## Sr4Au6GaSi (Fmm2)
SCAN results
theoretical band gap: 0.00 eV

## Ca2Si (Fm-3m)
PBEsol results
theoretical band gap: 0.47 eV
measured: Ca2Si (Pnma): band gap = 0.9 eV (298 K)

## Pb2Ge3 (R3m)
LDA results
theoretical band gap: 0.00 eV

## PbSnSSe (R3m)
HSE06 results
theoretical band gap: 0.41 eV

## Ga3BP4 (P-4m2)
r2SCAN results
theoretical band gap: 0.90 eV

## In2S3 (C2/m), +2% biaxial strain in the (001) plane
HSE06 results
theoretical band gap: 1.78 eV
measured: unstrained In2S3 (β, I41/amd): band gap = 2.0 eV

## CuTaHf (P4/nmm)
HSE06 results
theoretical band gap: 0.00 eV

## Ga2Al2As3Sb (C2), -3% biaxial strain in the (001) plane
r2SCAN+rVV10 results
theoretical band gap: 1.09 eV